Computed values

- trigonal CN4Ru2Ta3 (P3m1, #156): WC theoretical E_g 0.00 eV
- triclinic C4H5N3O2 (P1, #1), +1% uniaxial strain along [010]: rVV10 theoretical E_g 2.03 eV